Computed values

ωB97M-V/SMD//B3LYP-D4 with no outer waters and a literature proton hydration energy predicts that the loss of H⁺ from [As(C₄H₃O₆)(OH)₃]⁻ to give [As(C₄H₂O₆)(OH)₃]²⁻ in aqueous solution (ligand, in any protonation state: L-tartrate) (remark: this method missed its lab check; the method's mean absolute error on like measurements is 4.1 log units) has a dissociation constant (pKa, 25 °C) of 4.1 and a standard reaction Gibbs energy at 25 °C of 23.3 kJ mol⁻¹.
LDA predicts that vacancy-compensated Ca-doped wurtzite AlN (Ca on 6.25% of cation sites, vacancies on 2.08% of N sites) (stress-free, one quasi-random Al45Ca3N47 cell) (remark: the same calculation in HSE06 missed its lab check) has a calculated energy band gap (counting any defect levels) of 1.62 eV.